Computed values

| Crystal | Space group | Case | Theory | Remark | Result |
|---|---|---|---|---|---|
| ordered In₀.₅Ga₀.₅N | #156 | under uniaxial strain of -2% in the [112̄0] direction | GGA-PBEsol | - | mean atomic volume 13.3 Å³ per atom |
| In5GaSb6 | C2/m | - | GGA-PBE | - | formation energy 0.02 eV atom⁻¹ |
| Ca₃ZnCu₂O₆ | #10 | - | DFT-LDA | - | formation energy -2.26 eV atom⁻¹ |
| YScBN₃ | #12 | - | optB88-vdW | doubtful: it includes the strain energy of another functional's geometry | formation energy -1.64 eV atom⁻¹ |
| InCr₃Ga₂O₉ | #63 | - | PBE+U | - | formation energy -2.05 eV atom⁻¹ |
| ScLuO₃ | #161 | - | r²SCAN | - | mean atomic volume 12.6 Å³ per atom |
| TaSbO5 | P1 | P1 order with 67% unlike pairs | WC | - | conduction-band effective mass 0.48 m0 |
| Ge₃C | #160 | - | GFN1-xTB (tight binding) | - | bulk modulus 93 GPa |